Calculated properties

rev-vdW-DF2 gives outward migration of O at the Si-terminated (10-11) surface of hexagonal MoSi2 (1.4 O atoms/nm², from the lowest-energy site at a depth of 2.15–4.3 Å to the lowest-energy site within 2.15 Å below the surface) (remark: not checked against measurements; not the effective barrier, as the route passes a lower minimum that would trap the atom) a transition-state energy relative to the initial state, excluding zero-point energy of 0.41 eV.

LAK on r2SCAN geometries predicts that yttrium-doped P6₃mc ZnO with 1.39% substitution on the zinc sublattice (5.9×10²⁰ dopant atoms/cm³) (periodic dopants in charge state q = 0, undoped lattice parameters from r2SCAN, w/o SOC) (remark: not checked against measurements) has a computed undoped host band gap of 1.463 eV.

HSE06 on r2SCAN geometries gives a Zn atom (bonded to 4 O; to 5 O without the defect; 2.23 Å from the defect) at an O vacancy holding two H (charge +2; as one H on metal and a hydroxyl; the missing O was bonded to 2 In, 1 Ga and 1 Zn; nearest metals In at 2.2 Å, Zn at 2.2 Å, In at 2.3 Å, Ga at 2.3 Å and In at 3.4 Å) in amorphous mixed oxide of indium, gallium and zinc in the atomic proportions 5:1:3 (remark: such values missed their lab check; a learned potential made the glass) a ⁶⁷Zn quadrupole coupling constant (C_Q) of 41.3 MHz.

PW6B95-D3(BJ)//ωB97X-D3(BJ) predicts that SiH2(CH2CH3)(N(CH3)2) + Zn(C2H5)2 → SiH(CH2CH3)2(N(CH3)2) + ZnH(C2H5) (gas phase, ligand exchange) (remark: not checked against measurements) has a H(products) − H(reactants) at 298 K of -27.6 kJ/mol.

r2SCAN+rVV10 predicts that the reaction CoCp(CO)2 → Co(C5H5)(CO)* + CO* (dissociative adsorption) on clean (111) surface of Cu (surface supercell of 0.88 nm²) (remark: this method missed its lab check on barriers; a structure isn't fully relaxed) has an activation energy from the adsorbed state of 0.25 eV, a ΔETS with reactants at infinite separation as reference of -1.07 eV, an energy barrier of the reverse step of 0.47 eV and an energetic span δE, max(Ej − Ei) with state j after state i of 0.25 eV.

r2SCAN+rVV10 gives the band of the antisymmetric C-H stretch of CH3 bonded to N (the higher in wavenumber of 2 such; 5 modes per cell) at the reacting site after the step O-H* + HfCp(NMe2)3 → O-Hf(NMe2)3* + CpH on α-cristobalite SiO2(101) slab bearing 4.9 single silanols (≡Si-OH) per square nanometer of surface (simulation cell of 1.6 nm²) (remark: not checked against measurements; the product may have lower forms) an integrated IR absorption intensity per cell, polarised along the surface normal of 18 km/mol.

DD-PBE0 on HSE06 geometries gives Hf_{Al}-F_{O} in alpha-aluminium oxide (charge +1, spin 1/2, about C1 symmetry, nucleus: Al with 6 O at 1.81 to 1.99 Å, 3.55 Å from the atom with the most spin) (remark: the isotropic part lacks core polarization) a ²⁷Al Fermi contact coupling A_iso of 20.0 MHz and an axial part b of the aluminum-27 hyperfine interaction (A∥ = A_iso + 2b) of 1.29 MHz.

transition-state theory on RPBE with r2SCAN+rVV10's prefactor predicts that a single Ru adatom on Au(111) under 1.5% of biaxial compression (remark: not checked against measurements; only a scale, as the barrier is under 3 kT) has a surface-diffusion hop rate per path, lowest-barrier direction, 25 °C of 2.5e+11 s⁻¹, a surface-diffusion hop rate per path, lowest-barrier direction, 100 °C of 3.9e+11 s⁻¹, a surface-diffusion hop rate per path, lowest-barrier direction, 250 °C of 6.4e+11 s⁻¹ and a surface-diffusion hop rate per path, lowest-barrier direction, 400 °C of 8.5e+11 s⁻¹.

HSE06 on r2SCAN geometries predicts that a Zn atom (neighbours O at 1.94, 1.94 and 2.06 Å; H at 1.58 Å; nearest metal Zn at 2.87 Å; 1.58 Å from the defect) at interstitial H (charge -1; as H on metal; nearest metals Zn at 1.6 Å, In at 2.0 Å, Zn at 2.7 Å, Zn at 2.8 Å and Zn at 3.1 Å) in amorphous mixed oxide of indium, gallium and zinc in the atomic proportions 4:2:3 (remark: such values missed their lab check; a learned potential made the glass; usually not the lowest form at this charge; includes a lasting rearrangement of the glass; the sign means little, as η is near 1) has a ⁶⁷Zn quadrupole coupling constant (C_Q) of -16.4 MHz and an EFG asymmetry parameter η of 0.93.

DD-RSH-CAM predicts that a Ca_{Mo} center in 3R-molybdenum(IV) sulfide has a (0/1-) CTL above the VBM of 0.07 eV, a (0/1-) CTL below the CBM of 1.26 eV, a (1-/2-) CTL above the VBM of 0.66 eV and a (1-/2-) CTL below the CBM of 0.66 eV.

r2SCAN+rVV10//rev-vdW-DF2 gives the reaction CoCp(CO)2* → Co(CO)2* + (Cp)* on Si-terminated CoSi2(111) precovered with 2.0 (Cp) per nm² (A = 1.49 nm²) (remark: the same calculation in rev-vdW-DF2 missed its lab check on clean surfaces' barriers; the layer rearranges into a higher form than its reference, and a lower one may exist; the search may have missed a lower arrangement of the layer; DFT didn't follow the whole path; the clean surface's value is doubtful) a ΔEa,app (covered − clean), with gas-phase reference states of 1.14 eV.

r2SCAN+rVV10//rev-vdW-DF2 predicts that Cu(dmap)2 adsorbed on Al-terminated θ-CuAl2(001) precovered with 2.7 CH3CH(CH2)CH3 per nm² (1.83 nm² cell, dmap: 1-dimethylamino-2-propoxide) (remark: the same calculation in rev-vdW-DF2 missed its lab check on clean surfaces; the surface itself rearranges; the layer rearranges into a higher form than its reference, and a lower one may exist; the search may have missed a lower arrangement of the layer) has an adsorption energy, with more negative values meaning stronger binding of -4.70 eV.

DD-PBE0 on HSE06 geometries gives Y_{Ti}-N_{O} in anatase titanium(IV) oxide (charge -1, spin 1/2, about C2v symmetry, nucleus: Y with 5 O at 2.12 to 2.24 Å and 1 N at 2.34 Å, part of the defect, 2.34 Å from the atom with the most spin) (remark: this charge is never the stable one) a spin density integrated over the atom's Voronoi cell of 0.008 electrons.

rev-vdW-DF2 gives CH3N(CH3)CH2CH2NCH2 on the Al-terminated (10-11) surface of Ni2Al3 (remark: this method missed its lab check) an adsorption energy, with more negative values meaning stronger binding of -3.15 eV and a ΔE_form with CH4, NH3 and H2 gases as the energy reference of 3.05 eV.

LDA on r2SCAN+rVV10 geometries predicts that a shorted capacitor of tetragonal (P4mm) BaTiO3 (001) between V(001) electrodes (17 cation planes thick, ending in BaO, bcc V strained to fit the film, started as one domain, polarity named as it started) (remark: the same calculation in HSE06 missed its lab check; the electrode is strained by up to 5.9%; the film split into two opposed domains, so its polarization and field are only means; carriers spilled into the film in r2SCAN+rVV10, so barriers and fields reflect a pinned band edge, not the interface; rough, as the potential in the film isn't linear) has an n-type Schottky barrier with polarisation pointing away from the interface of -0.46 eV, a Schottky barrier for electrons ΦBn (P toward the contact) of -0.48 eV, a hole Schottky barrier height with polarization pointing away from the interface of 2.17 eV and a hole barrier height for polarization directed toward the interface of 2.19 eV.

r²SCAN predicts that interstitial B at the C core of the Frank partial of vacancy type in SiC (P63mc) (4H polytype, Burgers vector 1/4[0001], line along ⟨11-20⟩, fault plane (0001), lowest core structure found, one defect per 12.3 Å of line) (remark: this method missed its lab check in Si; the clean core has a lower form, which was corrected for; the core shifts or is rebuilt, so it depends on the defects' spacing) has an Eb to the dislocation (Eb > 0 attractive), EF − E_VBM = 0.57 eV of 4.67 eV and an Eb to the dislocation (Eb > 0 attractive), EF − E_VBM = 1.74 eV of 6.21 eV.

HSE gives Si_{Zn}-Cu_{Zn} in wurtzite zinc monoxide (charge +2, spin 1/2, about C1 symmetry, nucleus: O with 4 Zn at 1.96 to 1.98 Å, 4.88 Å from the atom with the most spin) a Fermi contact hyperfine coupling a_iso of ¹⁷O of -1.31 MHz, an A_dip(¹⁷O) (A∥ = A_iso + 2A_dip) of -0.62 MHz, a ¹⁷O quadrupole coupling constant of -0.25 MHz, an EFG asymmetry parameter η of 0.31, a spin density integrated over the atom's Voronoi cell of 0.003 electrons and a p-orbital spin population in the atom's PAW sphere of 0.003 electrons.

HSE gives a Si atom (bonded to 3 N at 1.82 to 1.93 Å; 5.5 Å from the defect's centre; 2.1 Å into the amorphous Si3N4 from the interface) at a Si dangling bond (backed by three N) with Al in place of the Si (charge -3; spin moment 1 μB; 2.1 Å into the amorphous Si3N4 from the interface) in a stack of SiO2/Si3N4 (remark: one small model of the interface) an IAO atomic charge of silicon in the electronic ground state of 0.65 e.

r²SCAN gives interstitial Cu near the interface of SiO2 on Si(001) (model 2) (2.7 Å into the Si from interface 1, bonded to 1 O + 6 Si at charge +1, bonded to 1 O + 1 Si at charge -1) (remark: one site in one model; includes a wider rearrangement of the stack; its depth differs with its charge) a disproportionation energy U_eff for 2 D^q → D^(q+1) + D^(q−1), q = 0 of -0.41 eV.

r2SCAN on r2SCAN+rVV10 geometries gives intact adsorbed BF3 on clean (10-10) surface of GaN (coverage = 1.01/nm2) (remark: partly dissociated, with a bond stretched by over 18%) a vacuum-level shift upon adsorption (vs. the adsorbate-free surface) of 0.88 eV.

r²SCAN gives an O atom (bonded to 2 In and 2 Ga; 3.71 Å from the defect) at an O vacancy holding two H (charge 0; as two H on metals; the missing O was bonded to 2 In and 1 Ga; nearest metals Ga at 2.0 Å, In at 2.0 Å, In at 2.2 Å, Ga at 3.2 Å and Ga at 3.4 Å) in amorphous mixed oxide of indium, gallium and zinc in the atomic proportions 3:2:1 (remark: not checked against measurements; a learned potential made the glass; with the core hole its sign may differ) an initial-state O 1s core-level shift (CLS) from the mean O binding energy in the defect-free film of 0.21 eV and an O 1s BE shift (initial state only, same atom, defective minus pristine) of -0.08 eV.

TASK on r2SCAN geometries gives V-doped 4H-SiC (P6₃mc, 1.56% of Si sites substituted, 7.6×10²⁰ cm⁻³) (neutral dopants periodically arranged on quasi-cubic sites (4 C neighbors, Cs symmetry), undoped lattice constants from r2SCAN, SOC omitted) (remark: not checked against measurements; another form is close in energy, and other methods may prefer it; other states lie between the host-like edges) a computed doping-induced change in the separation of the host-like conduction and valence band edges of 0.034 eV.

HSE gives a Be_{Cd} center in zinc-blende cadmium(II) telluride a sole stable charge state of 0.00 e.

r2SCAN+rVV10 gives a ferroelectric Pca2_1 ZrO2(001) film sandwiched between Al(110) electrodes under short-circuit conditions (8 cation planes thick, fcc Al strained to fit the film, abrupt single-domain model, polarization counted from cubic fluorite, polarized from bottom to top, with one O moved from the film's outermost layer into the electrode at the bottom interface, one per 80 Å², neutral cell, planes counted from the interface that the polarization points away from) (remark: not checked against measurements; the electrode is strained by up to 6.5%; an electrode reconstructed) a defect-induced band-edge shift in cation plane 7 (referenced to EF) of -0.02 eV and a defect-induced band-edge shift in cation plane 8 (referenced to EF) of -0.02 eV.

RPBE gives a chromium adatom on tungsten (100) (remark: the same calculation in r2SCAN+rVV10 missed its lab check on barriers; functionals disagree on its spin) an Ea for hopping along the fast-diffusion direction of 0.931 eV, a surface migration energy by the hopping mechanism, second easiest direction of 1.058 eV and an Ea (exchange mechanism, adatom with surface atom) of 1.740 eV.

RPBE on r2SCAN geometries predicts that vacancy-assisted Si migration in molybdenum monocarbide (MoC) (P-6m2) (at a C lattice site with a paired C vacancy, rich limits bounded by the pure elements or by spontaneously forming vacancies, no competing compounds included) (remark: the same calculation in r2SCAN missed its lab check; diffusion in real samples may be far faster) has a Q with thermal equilibrium vacancies (Mo-rich limit) of 3.61 eV and a Q with thermal equilibrium vacancies (C-rich limit) of 3.97 eV.

ωB97M-V//ωB97X-D3(BJ) gives the gas-phase dissociative electron attachment e⁻ + SbMe2(OiPr) → SbMe(OiPr) + CH3⁻ (remark: not checked against measurements) a thermodynamic threshold energy at 0 K of 2.46 eV.

HSE06 on r2SCAN geometries predicts that an O atom (neighbours Zn at 1.81 Å (which has 3 O), Ga at 1.86 Å (4 O), Zn at 1.99 Å (4 O); 2.44 Å from the defect) at an O vacancy (charge +2; the missing O was bonded to 1 Ga and 3 Zn; nearest metals Ga at 2.1 Å, Zn at 2.4 Å, Zn at 2.4 Å, Zn at 2.6 Å and Zn at 3.3 Å) in amorphous oxide of Ga and Zn in the atomic ratio 1:2 (remark: such values missed their lab check; a learned potential made the glass; includes a lasting rearrangement of the glass) has an oxygen-17 quadrupolar coupling C_Q of 4.92 MHz and an EFG asymmetry parameter η of 0.48.

LAK ΔSCF on r2SCAN geometries gives an O atom (neighbours Zn at 1.98 Å (which has 4 O), Zn at 2.00 Å (5 O), In at 2.21 Å (6 O), In at 2.36 Å (6 O)) in amorphous oxide of In and Zn in the atomic ratio 1:2 (defect-free quenched configuration #7) (remark: not checked against measurements; a learned potential made the glass) a ΔBE(O 1s) relative to the O mean in the defect-free film of -0.04 eV.

DD-PBE0 on HSE06 geometries predicts that Ta_{Hf}-C_{O} in monoclinic hafnium dioxide (P2_1/c) (charge 0, spin 1/2, on the O site with 4 Hf at a mean 2.20 Å, about C1 symmetry, nucleus: O with 3 Hf at 2.14 to 2.24 Å and 1 Ta at 2.22 Å, 2.53 Å from the atom with the most spin) (remark: this charge is never the stable one) has a Fermi contact hyperfine coupling a_iso of ¹⁷O of -26.8 MHz, an A_dip(¹⁷O) (A∥ = A_iso + 2A_dip) of -10.0 MHz, a ¹⁷O quadrupole coupling constant of -1.47 MHz and a spin density integrated over the atom's Voronoi cell of 0.062 electrons.

RPBE predicts that Si at the Ir/TaN coincidence phase boundary, (111) plane of Ir against the N-terminated (0001) plane of WC-type TaN (one impurity atom per 1.02 nm², near-coincidence match of 16:13 surface cells, in-plane rotation 13.9°, misfit accommodated by straining TaN 2.7% and 2.7%) (remark: the same calculation in r2SCAN missed its lab check; an idealized interface, with no sites tried inside the TaN; the fracture surfaces are metastable) has a Rice-Wang change in work of separation per solute atom, solute on the TaN fracture surface (negative if embrittling) of 0.66 eV.

r²SCAN gives Zn_{In}-Hf_{In} in cubic indium sesquioxide (q = 0, sites: In (6 O at 2.13–2.23 Å) and In (6 O at 2.18 Å)) a 2-atom average of the O net atomic charge (Bader) at 1.4 Å from the defect center of -1.31 e, a Bader charge on a single O atom at 2.5 Å from the defect centre of -1.28 e, a 2-atom average of the O net atomic charge (Bader) at 2.8 Å from the defect center of -1.30 e, a Bader charge on a single O atom at 2.9 Å from the defect centre of -1.33 e, a Bader charge on a single In atom at 2.9 Å from the defect centre of 1.94 e and a Bader charge on a single O atom at 3.1 Å from the defect centre of -1.32 e.